clean W(110) surface after uptake of 1.2 Br atoms/nm², removal of one surface atom as W(g), periodic surface cell, 0.85 nm² in area; r2SCAN+rVV10 (remark: not checked against measurements; an upper bound); minimum removal energy over the sites sampled, any ligands coming from the surface 9.88 eV
clean Au(100) surface after uptake of 11.9 S atoms/nm², removal of one surface atom as Au(g), periodic surface cell, 1.34 nm² in area; RPBE//r2SCAN+rVV10 (remark: not checked against measurements; a rebuilt layer, which a real surface needn't reach; an upper bound); minimum removal energy over the sites sampled, any ligands coming from the surface 3.20 eV
diamond(100)-(2×1), with one H on each dimer atom, after replacing 15.8 H per nm² by F, removal of one surface atom as CF2(g), periodic surface cell, 1.01 nm² in area; rev-vdW-DF2//r2SCAN+rVV10 (remark: not checked against measurements; an upper bound; its electronic state is in doubt); minimum removal energy over the sites sampled, any ligands coming from the surface 8.19 eV
clean Ir(100) surface after uptake of 6.8 Cl atoms/nm², removal of one surface atom as IrCl3(g), periodic surface cell, 1.18 nm² in area; RPBE//r2SCAN+rVV10 (remark: not checked against measurements; an upper bound); minimum removal energy over the sites sampled, any ligands coming from the surface 5.16 eV
initially clean m-ZrO$_{2}$($\bar{1}$11) with an adsorbed HCl density of 3.0 × 10¹⁴ cm⁻², removal of one surface atom as H2O(g), periodic surface cell, 1.33 nm² in area; r2SCAN+rVV10 (remark: not checked against measurements; a rebuilt layer, which a real surface needn't reach; an upper bound); minimum removal energy over the sites sampled, any ligands coming from the surface 1.34 eV
initially bare Rh(111), after adsorbing 24.1 F per nm², removal of one surface atom as RhF(g), 0.75 nm² cell; RPBE//r2SCAN+rVV10 (remark: not checked against measurements; a rebuilt layer, which a real surface needn't reach; an upper bound; its electronic state is in doubt; r2SCAN+rVV10's magnetism here may be an artefact); minimum removal energy over the sites sampled, any ligands coming from the surface 4.83 eV
rutile SnO$_{2}$(110), initially clean, with 14.0 adsorbed H per nm², removal of one surface atom as H2O(g), periodic surface cell, 1.29 nm² in area; HSE06//r2SCAN+rVV10 (remark: not checked against measurements; a rebuilt layer, which a real surface needn't reach; an upper bound; electrons probably enter the slab's conduction band, so it's sensitive to the cell and method; sensitive to the slab's thickness); minimum removal energy over the sites sampled, any ligands coming from the surface 0.66 eV
aminated m-HfO$_{2}$(001) surface with 3.8 bridging NH$_{2}$ and 3.8 bridging OH groups per nm², following uptake of 3.8 HF molecules per nm², removal of one surface atom as H2O(g), periodic surface cell, 1.05 nm² in area; HSE06//r2SCAN+rVV10 (remark: not checked against measurements; a rebuilt layer, which a real surface needn't reach; an upper bound; the starting surface has a lower form); minimum removal energy over the sites sampled, any ligands coming from the surface 1.65 eV
clean Al(100) surface after uptake of 18.9 S atoms/nm², removal of one surface atom as Al(g), periodic surface cell, 1.27 nm² in area; RPBE//r2SCAN+rVV10 (remark: not checked against measurements; a rebuilt layer, which a real surface needn't reach; an upper bound); minimum removal energy over the sites sampled, any ligands coming from the surface 4.49 eV
TiO$_{2}$-terminated tetragonal SrTiO$_{3}$(001), initially clean, with 14.9 HCl nm⁻² adsorbed, removal of one surface atom as H2O(g), periodic surface cell, 1.21 nm² in area; rev-vdW-DF2//r2SCAN+rVV10 (remark: not checked against measurements; a rebuilt layer, which a real surface needn't reach; an upper bound); minimum removal energy over the sites sampled, any ligands coming from the surface 0.79 eV